Computed values

- Cs2Ga2As2O [C2/m]: DFT (PBEsol) (remark: doubtful) orientationally averaged electronic relative permittivity εr,∞ 7.299, long-wavelength refractive index n∞ averaged over polarisation directions 2.702
- trigonal CsInW₂O₈ [P3̄m1, trigonal]: SevenNet-l3i5 (machine-learned potential) V/N 22 Å3/atom